HISS predicts that an O vacancy near an interface of the HfO2/SiO2/Si(001) stack (3.5 Å into the amorphous HfO2 from interface 2, the first interface of SiO2 with HfO2, at a site bonded to 3 Hf, Fermi level at the VBM of Si, against O2 molecules) (remark: one site in one model; a nearby site is lower; a lower state of another sort isn't counted; not checked against measurements) has a formation energy for a defect charge of +1 of 5.81 eV. r²SCAN+rVV10//rev-vdW-DF2 gives dmap adsorbed on Ni/Si-terminated NiSi(111) precovered with 7.8 O per nm² (1.16 nm² cell, dmap: 1-dimethylamino-2-propoxide) (remark: the same calculation in rev-vdW-DF2 missed its lab check on clean surfaces; the surface itself rearranges; the layer rearranges into a lower form than its reference; the layer has a lower arrangement that the search missed; the search may have missed a lower arrangement of the layer) a formation energy referenced to gas-phase CH4, H2O, NH3 and H2 of 2.84 eV and a change in E_ads with respect to the pristine surface (positive = less strongly bound) of 0.14 eV. r²SCAN+rVV10//rev-vdW-DF2 gives Ir(CH3NC(CH3)NCH2)(CO)2(ads) on IrAl(110) (Al/Ir termination) (remark: the same calculation in rev-vdW-DF2 missed its lab check) an E_f [Ir(s)/CH4(g)/NH3(g)/H2O(g)/H2(g) references] of 7.39 eV. r²SCAN predicts that N_O in amorphous In-Ga-Zn-O (In:Ga:Zn = 1:1:4) (O site, originally CN = 3 with r(O–Zn) = 1.90, 1.91 Å and r(O–In) = 2.07 Å, E_C − E_F = 0, w.r.t. ½N2 and ½O2) (remark: a learned potential made the glass; not checked against measurements, and a related check on crystals missed; one site in one model; may include the glass's own relaxation; includes a lasting rearrangement of the glass) has an energy of formation for charge state +1 of 5.51 eV.